Compound; Space group; System; Theory; Remark; Result
wurtzite gallium(III) nitride; #186; V(Ga)–Fe(Ga) pair, total magnetic moment 3 μB for q = +1 and 2 μB for q = 0; HISS; "the spin is unsure; may be a broken-symmetry spin state; such values missed their lab check"; emission bandwidth at 0 K for hole capture by a center of charge 0 0.43 eV
β-Ga2O3; C2/m; Ti on Ga's site next to interstitial H, on the Ga site with 6 O neighbours at a mean 2.00 Å, net spin 0 μB at charge +2 and 1 μB at charge +1, in a metastable form at charge +1; HISS; "the pair isn't bound at some charges; the host also self-traps holes; such values missed their lab check"; emission bandwidth at 0 K for hole capture by a center of charge +1 0.61 eV